First-principles data

wurtzite CuCl [P63mc] was studied in GLLB-SC, where its computed Eg (direct) equals 2.538 eV. Experimentally, CuCl (sphalerite, F-43m) has a band gap of 3.4 eV (4.2 K, direct).
Within LAK, Ga2O6SrTi [#155] is found to have a computed Eg (direct) of 2.210 eV.
CCdSSi [#156] (uniaxial [0001] strain of -1.5%, laterally clamped) was studied in GW (G0W0@PBEsol), where its computed Eg (direct) equals 2.086 eV.
Within PBE0@PBE, AlGa2InO6 [#146] (+1% strain applied along the [1-100] axis) is found to have a computed Eg (direct) of 4.810 eV.